{"formula": "NiMg₂", "sg": "No. 140", "xc": "LDA", "θD^el [K]": 400.2, "experimental value": "NiMg2 (P6222): Debye temperature = 420 K (Ni-site Debye temperature only, from gamma-ray scattering, nuclear resonant photon scattering)"}